DFT results

Compound, Space group, experimental value, Theory, Result
LiTi2(AsO4)3, R-3c, -, r2SCAN shifted to the HSE06 gap, "ordinary-ray index of refraction at a wavelength of 589 nm 1.91; n (E ∥ c, λ = 589 nm) 1.89"
Sr2SnTe4, Ama2, -, r2SCAN+rVV10 shifted to the HSE06 gap, "n_a(589 nm) 3.29; refractive index at 589 nm for light polarized along b 3.21; n (E ∥ c, λ = 589 nm) 3.36"
C22H32N2O5, P1, -, r2SCAN+rVV10 shifted to the HSE06 gap, "index of refraction at 589 nm for light polarized 22° from the c-axis 1.56; 589 nm refractive index along an indicatrix axis inclined at 43° to a 1.66; n (λ = 589 nm, E at 20° to b) 1.70"
MgFe2Cl8, C2/m, -, r2SCAN+U+rVV10 shifted to the HSE06 gap, "refractive index at 589 nm for light polarized along b 1.81; index of refraction at 589 nm for light polarized 3° from the c-axis 1.90; refractive index (589 nm, nearly ⊥ bc plane) 1.99"
magnesium scandium neptunium oxide (MgScNpO6), P-31c, -, r2SCAN shifted to the HSE06 gap with spin–orbit coupling, "ordinary-ray index of refraction at a wavelength of 589 nm 2.36; n (E ∥ c, λ = 589 nm) 2.24"
Bi2ZnZrO6, R3, -, r2SCAN shifted to the HSE06 gap with spin–orbit coupling, "ordinary-ray index of refraction at a wavelength of 589 nm 2.47; n (E ∥ c, λ = 589 nm) 2.37"
C30H44N2O4, P-1, -, r2SCAN+rVV10 shifted to the HSE06 gap, "index of refraction at 589 nm for light polarized 42° from the c-axis 1.56; 589 nm refractive index along an indicatrix axis inclined at 36° to a 1.77; n (λ = 589 nm, E at 37° to b) 2.46"
CdTh2N2Se2, P42/nmc, -, r2SCAN shifted to the HSE06 gap, "ordinary-ray index of refraction at a wavelength of 589 nm 2.94; n (E ∥ c, λ = 589 nm) 2.87"
LiTl2AgTe4, I-4, -, r2SCAN+rVV10 shifted to the HSE06 gap, "ordinary-ray index of refraction at a wavelength of 589 nm 2.99; n (E ∥ c, λ = 589 nm) 3.03"
LiTaO3 (lithium metatantalate), P4/mbm, "LiTaO3 (R3c): refractive index 2.176 (at 630 nm, in the basal plane, 298 K); LiTaO3 (point group 3m, R3c): refractive index 2.18 (along c, 303 K)", r2SCAN shifted to the HSE06 gap, "ordinary-ray index of refraction at a wavelength of 589 nm 2.16; n (E ∥ c, λ = 589 nm) 2.15"
cesium aluminum phosphide (Cs3AlP2), P21/c, -, r2SCAN+rVV10 shifted to the HSE06 gap, 589 nm refractive index along an indicatrix axis inclined at 8° to a 2.40; refractive index at 589 nm for light polarized along b 2.73; refractive index at 589 nm nearly normal to the ab plane 2.84
TlMoO2F3, Imma, -, r2SCAN+rVV10 shifted to the HSE06 gap, "n_a(589 nm) 2.11; refractive index at 589 nm for light polarized along b 1.82; n (E ∥ c, λ = 589 nm) 1.94"
copper tantalum sulfide (CuTaS3), P21/m, -, r2SCAN+rVV10 shifted to the HSE06 gap, 589 nm refractive index along an indicatrix axis inclined at 25° to a 2.83; index of refraction at 589 nm for light polarized 17° from the c-axis 3.16; refractive index at 589 nm for light polarized along b 3.49
YBi(AsO4)2, I-4m2, -, r2SCAN shifted to the HSE06 gap, "ordinary-ray index of refraction at a wavelength of 589 nm 1.95; n (E ∥ c, λ = 589 nm) 2.02"
C4H6N14Ni, P-1, -, r2SCAN+rVV10 shifted to the HSE06 gap, "n (λ = 589 nm, E at 31° to b) 1.69; 589 nm refractive index along an indicatrix axis inclined at 30° to a 1.88; index of refraction at 589 nm for light polarized 25° from the c-axis 2.02"
Ba3P2, P-3m1, -, r2SCAN+rVV10 shifted to the HSE06 gap, "ordinary-ray index of refraction at a wavelength of 589 nm 3.26; n (E ∥ c, λ = 589 nm) 2.90"
gadolinium thulium silver telluride (GdTmAg2Te4), Cmm2, -, r2SCAN+rVV10 shifted to the HSE06 gap, "n_a(589 nm) 3.88; refractive index at 589 nm for light polarized along b 3.89; n (E ∥ c, λ = 589 nm) 3.79"
sodium cerium tantalum oxide (NaCe2TaO6), P21/c, -, r2SCAN+U shifted to the HSE06 gap, index of refraction at 589 nm for light polarized 17° from the c-axis 1.96; refractive index at 589 nm for light polarized along b 2.00; 589 nm refractive index along an indicatrix axis inclined at 17° to a 2.01
intermetallic Cs2KAu3Bi2, R-3m, -, r2SCAN+rVV10 shifted to the HSE06 gap, "ordinary-ray index of refraction at a wavelength of 589 nm 4.54; n (E ∥ c, λ = 589 nm) 4.57"
CrNp2Cl8, C2/m, -, r2SCAN+U+rVV10 shifted to the HSE06 gap, index of refraction at 589 nm for light polarized 27° from the c-axis 1.85; 589 nm refractive index along an indicatrix axis inclined at 32° to a 1.94; refractive index at 589 nm for light polarized along b 2.03
palladium thorium telluride (PdThTe2), P3m1, -, r2SCAN+rVV10 shifted to the HSE06 gap, "ordinary-ray index of refraction at a wavelength of 589 nm 3.86; n (E ∥ c, λ = 589 nm) 3.61"
Ca3InSb3, Pnma, -, r2SCAN+rVV10 shifted to the HSE06 gap, "n_a(589 nm) 4.31; refractive index at 589 nm for light polarized along b 4.57; n (E ∥ c, λ = 589 nm) 4.23"
C6H3Li2N3O7, P21, -, r2SCAN+rVV10 shifted to the HSE06 gap, 589 nm refractive index along an indicatrix axis inclined at 42° to a 1.57; refractive index at 589 nm for light polarized along b 1.77; index of refraction at 589 nm for light polarized 36° from the c-axis 1.85
sodium strontium fluoride (Na4SrF6), R-3c, -, r2SCAN shifted to the HSE06 gap, "ordinary-ray index of refraction at a wavelength of 589 nm 1.31; n (E ∥ c, λ = 589 nm) 1.32"